Calculated properties

DFT-LDA predicts that Hf₄ZnAlO₂ in P-6m2, #187 has a computed E_gap of 0.00 eV. optB88-vdW gives LaGaCO in R-3m, #166 a computed E_g^dir of 1.172 eV. r2SCAN meta-GGA predicts that Lu4SnC2Sb in P-6m2 (on the lattice of Sc4SnC2Sb) has a lowest optical-branch frequency at the BZ center (negative for an imaginary mode) of 50.53 1/cm. DFT (PBEsol) gives In3Ga2As4Bi in R3m an incompressibility of 53 GPa. PET-OMat-S (machine-learned potential) predicts that CsAuTe₂Se in C2/c, #15 has an E_form of -0.47 eV/atom. DFT (PBEsol) predicts that GdCo₂Ge₂ in I4/mmm, #139 (remark: not the ground state; without LO-TO splitting) has a top zone-centre optical mode of 306 1/cm. rVV10 gives Sn₂PtWS₃Se₅ in Pm, #6 an incompressibility of 32 GPa. HSE06 hybrid DFT predicts that La2TaNbSe8 in C2 has a m_e* of 0.41 m₀. HISS+SOC predicts that CdAgCu in I4mm has a computed E_gap of 0.00 eV. DFT (PBEsol) gives ScHfSnN in P-6m2, #187 (remark: without LO-TO splitting) a top zone-centre optical mode of 515 1/cm. HISS gives wurtzite MgO a computed E_g^dir of 6.226 eV. When MgO (Fm-3m) is measured, the band gap is 7.6 eV. SevenNet-l3i5 (machine-learned potential) predicts that RhPt₂Ga₂ in P-3m1, #164 has a mean atomic volume of 16.1 Å3/atom. r2SCAN meta-GGA predicts that Ba₂Sr₂ZnCd in Amm2, #38 has a mean atomic volume of 42.2 Å3/atom. HSE03 gives Nb₂Ti₂CN₂ in Imm2, #44 a mean atomic volume of 11.5 Å3/atom. r²SCAN+D3(BJ) predicts that MgTiO₃ in Cmc2₁, #36 has a hole effective mass (harmonic mean over directions) of 1.587 m₀. HSE06 hybrid DFT gives BaZn₂GaSn in I4mm, #107 (remark: without LO-TO splitting) a top zone-centre optical mode of 169 1/cm.